According to DD-r2SCANH, the yttrium lutetium aluminum oxide YLuAl2O6 (space group P-3m1, no. 164) (-1% uniaxial strain along [1-100]) has a theoretical E_g of 6.58 eV.
According to PBEsol, Ag4 Ge1 Hg2 Se4 Si1 Te4 (space group C2, no. 5) has a theoretical E_g of 0.00 eV.
At the PBEsol level, B1 In3 Sb4 (space group P4/mmm, no. 123) shows a theoretical E_g of 0.00 eV.
According to HSE06, Ag1 Au1 K2 P2 Rb2 (space group Pm, no. 6) has a theoretical E_g of 1.71 eV.
At the r2SCAN level, Ge1 Mg2 P4 Sn1 (space group I-4, no. 82) shows a theoretical E_g of 1.88 eV.
According to PBEsol+SOC, intermetallic SrRhHgGa2 (space group P4/mmm, no. 123) (on the lattice of SrCoHgGa2) has a theoretical E_g of 0.00 eV.
At the OFR2 level, intermetallic Lu3NiGa2Al3 (space group P-62m, no. 189) shows a theoretical E_g of 0.00 eV.
At the r2SCAN level, Pb2Sn4MgCdTe8 (space group Fmmm) shows a theoretical E_g of 0.00 eV.
At the LDA level, TiZrVTe6 (space group Cm) (+1.6% biaxial strain in the (001) plane) shows a theoretical E_g of 0.00 eV.
At the LDA level, Al1 Ga1 S2 Te1 (space group Cc, no. 9) shows a theoretical E_g of 1.90 eV.
At the PBEsol+SOC level, Sr2FeWO6 (space group Fm-3m) (spins ferromagnetic) shows a theoretical E_g of 0.00 eV.
According to HSE06, Na2MnSnO4 (space group P2/m) (spins alternating (001) planes) has a theoretical E_g of 1.69 eV.
Experimentally, SrNi2Ge2 (I4/mmm) has a band gap of 0 eV (ThCr2Si2 type, a metal, no gap). According to r2SCAN+SOC, SrNi2Ge2 (space group I4/mmm) has a theoretical E_g of 0.00 eV.
In experiments on unstrained PtSn (B8_1, P63/mmc), the band gap is 0 eV (a metal, no gap). According to HSE06, NiAs-type PtSn (+1.2% shear strain between [11-20] and [1-100]) has a theoretical E_g of 0.00 eV.
At the HSE06 level, an atomically thin sheet of Br2 Co1 Cr1 S2 (+1% uniaxial strain along a shortest lattice vector) shows a theoretical E_g of 1.40 eV.
According to rVV10, C14H14Br2N2OZn (space group P-1, no. 2) has a theoretical E_g of 1.90 eV.